First-principles data

With HSE, we obtain for the (11-20) hexagonal Co4PdNi surface (P-6m2) (film thickness 6.3 Å) a D(E) averaged from about 0.2 eV below to about 0.2 eV above E_F of 0.262 states/eV per atom, a spin polarization near the Fermi level of -6.45 % and a highest spin moment of any atom of 2.207 μ_B.
With r²SCAN, we obtain for the (100) tetragonal Ta2Co2Al surface (P4/mbm) (film thickness 6.8 Å) a D(E) averaged from about 0.2 eV below to about 0.2 eV above E_F of 0.735 states/eV per atom.
Calculations on the (001) tetragonal Ta4NbGe3 surface (I4/mcm) (film thickness 11.4 Å) with r²SCAN yield a D(E) averaged from about 0.2 eV below to about 0.2 eV above E_F of 0.466 states/eV per atom.
With r2SCAN+SOC, we obtain for the (10-10) surface of Pd2Au3CuSn6 (P-3m1) (3.6 Å film) a D(E) averaged from about 0.2 eV below to about 0.2 eV above E_F of 0.596 states/eV per atom.
Calculations on hexagonal Ag3Sn (P63/mmc) with GGA-PBEsol yield a D(E) averaged from about 0.2 eV below to about 0.2 eV above E_F of 0.261 states/eV per atom.
Calculations on the (110) cubic Mg2AuAg surface (Fm-3m) (film thickness 18.5 Å) with HSE yield a D(E) averaged from about 0.2 eV below to about 0.2 eV above E_F of 0.270 states/eV per atom.
With HSE, we obtain for monoclinic Ni3In4 (C2/m) a D(E) averaged from about 0.2 eV below to about 0.2 eV above E_F of 0.381 states/eV per atom.
With r²SCAN, we obtain for the (001) orthorhombic Ba3Sr surface (Cmcm) (film thickness 3.4 Å) a D(E) averaged from about 0.2 eV below to about 0.2 eV above E_F of 2.680 states/eV per atom.
With DFT-LDA, we obtain for the (110) tetragonal Sc2SbTe surface (P4/mmm) (film thickness 8.7 Å) (remark: doubtful) a D(E) averaged from about 0.2 eV below to about 0.2 eV above E_F of 0.484 states/eV per atom.
Calculations on the (11-20) rhombohedral BaSr2Mg2In2 surface (R-3m) (film thickness 13.0 Å) with HSE yield a D(E) averaged from about 0.2 eV below to about 0.2 eV above E_F of 0.548 states/eV per atom.
Calculations on a (110)-oriented film of Hf3RuPd2 (thickness ≈ 9 Å, Cu substituted for the outermost Pd) with r²SCAN yield a D(E) averaged from about 0.2 eV below to about 0.2 eV above E_F of 0.806 states/eV per atom.
Calculations on the (001) orthorhombic YZr5In6 surface (Immm) (film thickness 6.7 Å) with r²SCAN yield a D(E) averaged from about 0.2 eV below to about 0.2 eV above E_F of 1.192 states/eV per atom.
With GGA-PBEsol, we obtain for the (11-20) NiAs-type IrSb surface (film thickness 8.0 Å) (remark: doubtful) a D(E) averaged from about 0.2 eV below to about 0.2 eV above E_F of 0.583 states/eV per atom.
With r2SCAN+SOC, we obtain for monoclinic Y3Ge2Si2 (C2/m) a D(E) averaged from about 0.2 eV below to about 0.2 eV above E_F of 0.418 states/eV per atom.
With r²SCAN, we obtain for the (100) tetragonal MoCo2Pt surface (I-4m2) (film thickness 7.3 Å) a D(E) averaged from about 0.2 eV below to about 0.2 eV above E_F of 0.806 states/eV per atom, a spin polarization near the Fermi level of -3.17 % and a highest spin moment of any atom of 1.959 μ_B.
With OFR2, we obtain for a sheet of Bi3S4 (R-3m) (2 layers) a D(E) averaged from about 0.2 eV below to about 0.2 eV above E_F of 0.324 states/eV per atom.
With GGA-PBEsol, we obtain for the (100) tetragonal CaPdPtGe2 surface (P4/nmm) (film thickness 8.6 Å) a D(E) averaged from about 0.2 eV below to about 0.2 eV above E_F of 0.592 states/eV per atom.
Calculations on orthorhombic Ti2NbIn (Cmcm) with HSE12s yield a D(E) averaged from about 0.2 eV below to about 0.2 eV above E_F of 0.794 states/eV per atom.
Calculations on the (101) surface of Co4Cu (I4/m) (8.9 Å film) with GAM yield a D(E) averaged from about 0.2 eV below to about 0.2 eV above E_F of 1.187 states/eV per atom, a spin polarization near the Fermi level of -77.85 % and a highest spin moment of any atom of 1.959 μ_B.
With r²SCAN, we obtain for the (10-11) rhombohedral Fe2Ir3 surface (R-3m) (film thickness 9.2 Å) a D(E) averaged from about 0.2 eV below to about 0.2 eV above E_F of 0.991 states/eV per atom, a spin polarization near the Fermi level of -15.66 % and a highest spin moment of any atom of 3.284 μ_B.
Calculations on a sheet of TaSiTe (P4/nmm) (3 layers) with r2SCAN+rVV10 yield a D(E) averaged from about 0.2 eV below to about 0.2 eV above E_F of 0.397 states/eV per atom.
With GGA-PBEsol, we obtain for the (110) cubic PtPdCu2 surface (Fm-3m) (film thickness 8.4 Å) (remark: doubtful) a D(E) averaged from about 0.2 eV below to about 0.2 eV above E_F of 1.488 states/eV per atom.
With HSE, we obtain for the (10-10) hexagonal LaY2In6 surface (P6/mmm) (film thickness 7.4 Å) (remark: doubtful) a D(E) averaged from about 0.2 eV below to about 0.2 eV above E_F of 0.518 states/eV per atom.
With AM05, we obtain for the (010) orthorhombic Y2PdCuAl4 surface (Amm2) (film thickness 6.4 Å) a D(E) averaged from about 0.2 eV below to about 0.2 eV above E_F of 0.787 states/eV per atom.